Simulation summary

According to PET-OMat-S (machine-learned potential), AsLa4PSb2 (space group P2/m, No. 10) (uniaxially strained by +1% along [001]) has a lowest Γ-point phonon frequency excluding acoustic modes (imaginary reported as negative) of 65.52 cm-1.